| formula | space group | system | theory | result |
|---|---|---|---|---|
| hexagonal CrWN2 | P-6m2, hexagonal | - | DFT (PBEsol) | electronic density of states near the Fermi level (within about 0.2 eV) 0.774 states/eV per atom; average Fermi velocity 3.378 10⁵ m/s; spin polarisation near the Fermi level 16.91 %; largest atomic spin magnetic moment 0.425 μ_B |
| orthorhombic Nb3Mo3PtAl | Pmm2, orthorhombic | - | DFT (LDA) | electronic density of states near the Fermi level (within about 0.2 eV) 1.115 states/eV per atom |
| hexagonal NbP | P-6m2, hexagonal | lattice fixed to that of MoP | DFT (PBE) | electronic density of states near the Fermi level (within about 0.2 eV) 0.304 states/eV per atom; average Fermi velocity 3.519 10⁵ m/s |
| Nb | Im-3m | - | DFT (LDA) | electronic density of states near the Fermi level (within about 0.2 eV) 1.545 states/eV per atom; average Fermi velocity 5.526 10⁵ m/s |